Calculated properties

[a mean-field microkinetic model on rev-vdW-DF2 (worse than guessing on published processes)] thermal ALD of TiSi2 on Si-terminated C54-TiSi2(111) from Ti(CH3)2Cp2, then Si3H8, doses: 10 Pa for 2 s then 100 Pa for 10 s, with 5 s purges (remark: this model missed its lab check; the model has no sink for the precursor's carbon, so any that stays limits growth; saturation is unsure, as dense layers rebuild the surface; no growth of TiSi2, with solid C favoured; that may be false, as this functional puts deposition too far uphill): net Si growth per cycle at 300 °C = 0.00 atoms/nm², net Ti growth per cycle at 300 °C = 0.00 atoms/nm²
[HISS] near-interface H interstitial in Si3N4/Si(001), depth 1.6 Å in Si (interface 2), bonded to 2 Si in charge state +1 and to 1 Si in charge state -1 (remark: one site in one model; shallow levels aren't counted): single stable charge state over the full range of EF in the Si gap = 1 e
[HSE06 on r²SCAN+rVV10 geometries] rock-salt AlN doped with 20.8 at.% B (cation basis), 0 GPa, Al38B10N48 quasirandom supercell, single configuration (remark: this method missed its lab check): calculated energy band gap (counting any defect levels) = 4.28 eV
[HISS] Ge (germanium), Zn in an interstitial position (Zn(i)), net magnetization 1 μB (q = +1), 0 μB (q = 0) (remark: such values missed their lab check): Eem for electron capture at q = +1 (vertical, if radiative) = 0.41 eV, vertical photoionisation energy for electron release from charge state 0 = 0.43 eV, Eem for hole capture at q = 0 (vertical, if radiative) = 0.63 eV, vertical photoionization energy for hole emission from charge state +1 = 0.66 eV